Compound; Space group; Case; Method; Remark; Result
Ir in place of one Si atom in the top plane of the Si-terminated TaSi2(10-12) surface; -; Ir relaxes off the site; RPBE on rescaled rev-vdW-DF2 geometries; the same calculation in rev-vdW-DF2 missed its lab check on pure metals; "substitution energy of Ir for Si relative to bulk Ir and bulk Si 1.22 eV; seg. energy (ref. like site at depth 4.2 Å, negative favors this site) 0.07 eV"
0.25 ML O(fcc)/Ir(111)-(2×2); -; "F atom (bonded to Ti, and to Ir of the surface; F-Ti 1.93 Å, F-surface Ir 2.14 Å) of intact adsorbed TiF4, coverage 0.98 × 10¹⁴ cm⁻²"; RPBE ΔSCF on r2SCAN+rVV10 geometries; "its lab check passed, but had no case like this; partly dissociated, with a bond stretched by over 18%; a bond of the surface opens"; binding energy of the F 1s photoemission line (zero at the Fermi level, calibrated using one measured line) 683.59 eV
SiO2 glass with six Si atoms per OH group (represented by Si36O75H6); -; reaction Si-OH + HBr → Si-Br + H2O of one molecule with one Si-OH bond, search over bonds of this kind, lowest result; r2SCAN+rVV10; "this method missed its lab check on reaction energies; the glass is a bond-switching model"; E_products − E_reactants (free molecule and empty glass as reactants, byproduct removed to the gas phase) 0.18 eV
gaseous ZnCl(OCH2CF3); -; name: chloro(2,2,2-trifluoroethoxo)zinc; G0W0@ωB97X-D3(BJ)//ωB97X-D3(BJ); not checked against measurements; "negative of the energy of occupied level 20 relative to vacuum, counted from the highest, degenerate levels grouped 38.7 eV; negative of the energy of occupied level 21 relative to vacuum, counted from the highest, degenerate levels grouped 41.4 eV"
alpha-Al2O3; R-3c, no. 167; Y substituting for Al next to Hf substituting for Al, charge 0, spin 1/2, about C3 symmetry, nucleus: O with 3 Al at 1.84 to 1.98 Å and 1 Hf at 2.04 Å, 2.04 Å from the atom with the most spin, mean of 3 alike; r2SCAN on HSE06 geometries; in a test radical the isotropic part was over 25% off the all-electron value; "¹⁷O hyperfine coupling (Axx + Ayy + Azz)/3 -1.63 MHz; anisotropic ¹⁷O hyperfine coupling constant b (A∥ = a + 2b) -2.46 MHz"
intermetallic TiAl3; I4/mmm, no. 139; He_{i} migration, at the top of the highest barrier on the 3D diffusion pathway, 2 Ti and 4 Al neighboring He; r²SCAN; -; "energy ħω of the lower of the two He modes transverse to the diffusion path (frozen lattice) 48 meV; vibrational quantum of He for the higher of two modes orthogonal to the reaction coordinate (rigid host) 51 meV"
iridium oxide (IrO2); P42/mnm, no. 136; Sb_{i} migration; PBEsol on r2SCAN geometries; "not checked against measurements; a structure wasn't relaxed in its final electronic state"; "activation energy for migration in the [001] direction 0.52 eV; barrier to long-range 3D migration 1.89 eV; solution energy at the highest saddle point, relative to bulk Sb 5.84 eV; ΔE (true interstitial − most stable form, on a host atom's site) 0.36 eV; migration barrier for purely interstitial diffusion, without occupying a host lattice site 0.16 eV"
reaction Co(Me-amd)2* → Co(Me-amd)* + Me-amd* on Si-terminated CoSi2(111) precovered with 8.1 H per nm²; -; 1.49 nm² cell, Me-amd: N,N'-dimethylacetamidinate; rev-vdW-DF2; "the layer has a lower arrangement that the search missed; the saddle has no imaginary mode on a rigid slab"; "Co-N separation at the saddle point for the dissociating bond 2.56 angstrom; total net Bader charge of the adsorbed species in the TS geometry -1.28 e; change in forward activation energy on including zero-point energy 0.00 eV"
dimerized (100) face of Si0.5Ge0.5, each dimer carrying OH on its silicon atom and H on its germanium atom, with the OH groups zigzagging from side to side along the row; -; "Zr atom (in C8H25N4Zr; bonded to 4 N, and to O of the surface) of reacted Zr(NMe2)4 (turned into C8H25N4Zr (with H from the slab, on O)), coverage 0.82 × 10¹⁴ cm⁻²"; PBEsol ΔSCF on r2SCAN+rVV10 geometries; "its lab check passed, but had no case like this; one random arrangement of the alloy; its calibration, in a metal, may not carry over; other products may be lower; less sure, as electrons probably drifted into a level that the hole pulls down; less sure for a transition metal in a compound"; Zr 3d5/2 core-level binding energy (CLBE, from the surface's pre-adsorption vacuum level, aligned to one measured peak) 184.58 eV
ordered Ga0.25Al0.75P; P-43m, no. 215; Be substituting for Al, ordered alloy, chemical potentials referenced to the elemental phases; rev-vdW-DF2 with HSE06 band edges; not checked against measurements; "midgap formation energy 0.84 eV; lowest-formation-energy charge state at midgap -1 e"
m-HfO2; -; Ti substituting for Hf next to S substituting for O, charge +1, spin 1/2, on the O site with 3 Hf at a mean 2.08 Å, about C1 symmetry, nucleus: O with 2 Hf at 2.06 to 2.09 Å, 1 Ti at 2.19 Å and 1 S at 2.27 Å, 2.27 Å from the atom with the most spin; r2SCAN on HSE06 geometries; "this charge is never the stable one; in a test radical the isotropic part was over 25% off the all-electron value"; "¹⁷O hyperfine coupling (Axx + Ayy + Azz)/3 -74.6 MHz; anisotropic ¹⁷O hyperfine coupling constant b (A∥ = a + 2b) -50.0 MHz"
V_O near an interface of HfO2/SiO2/Si(001); -; 4.6 Å deep in a-HfO2, measured from interface 3, the 2nd SiO2/HfO2 interface, 3-fold Hf-coordinated site; HSE; "one site in one model; includes a wider rearrangement of the stack; not converged with the cell's size; a lower structure may be missing; this method missed its lab check; includes rebonding"; ΔQ (+2/0) 39.6 amu^½ Å